Computed values

ωB97X-D3(BJ) predicts that gaseous CF3CHF⁺ (singlet, cation of: 1,2,2,2-tetrafluoroethyl radical) has a shortest C–F bond length of 1.231 Å, a longest C–F bond length of 1.318 Å, a r(C-C) of 1.558 Å and a bond length r(C-H) of 1.100 Å. ωB97X-D3(BJ) gives gaseous c-C5F8⁻ (doublet, anion of: octafluorocyclopentene) a shortest C–F bond length of 1.359 Å, a longest C–F bond length of 1.394 Å, a shortest C–C bond of 1.416 Å and a length of the longest carbon–carbon bond of 1.562 Å. ωB97X-D3(BJ) predicts that gaseous CHF2CF2CH2F⁺ (doublet, cation of: 1,1,2,2,3-pentafluoropropane) has a shortest C–F bond length of 1.289 Å, a longest C–F bond length of 1.360 Å, a shortest C–H bond length of 1.092 Å, a longest C–H bond length of 1.100 Å, a shortest C–C bond of 1.521 Å and a length of the longest carbon–carbon bond of 2.050 Å. ωB97X-D3(BJ) predicts that gaseous CF3CHFCF3⁺ (doublet, cation of: 1,1,1,2,3,3,3-heptafluoropropane) has a shortest C–F bond length of 1.277 Å, a longest C–F bond length of 1.325 Å, a shortest C–C bond of 1.551 Å, a length of the longest carbon–carbon bond of 2.090 Å and a bond length r(C-H) of 1.096 Å. ωB97X-D3(BJ) gives gaseous 1,3,5-C6H3F3⁺ (doublet, cation of: 1,3,5-trifluorobenzene) a shortest C–F bond length of 1.292 Å, a longest C–F bond length of 1.308 Å, a shortest C–C bond of 1.359 Å, a length of the longest carbon–carbon bond of 1.429 Å and a bond length r(C-H) of 1.083 Å. ωB97X-D3(BJ) predicts that gaseous CH2FCHF⁺ (singlet, cation of: 1,2-difluoroethyl radical) has a shortest C–F bond length of 1.245 Å, a longest C–F bond length of 1.338 Å, a r(C-C) of 1.453 Å, a shortest C–H bond length of 1.097 Å and a longest C–H bond length of 1.111 Å. ωB97X-D3(BJ) predicts that gaseous 2-C4F8⁺ (doublet, cation of: (E)-octafluoro-2-butene) has a shortest C–F bond length of 1.269 Å, a longest C–F bond length of 1.324 Å, a shortest C–C bond of 1.417 Å and a length of the longest carbon–carbon bond of 1.557 Å. ωB97X-D3(BJ) predicts that gaseous C5F12 (name: perfluoropentane) has a shortest C–F bond length of 1.333 Å, a longest C–F bond length of 1.349 Å and a d(C–C) of 1.564 Å.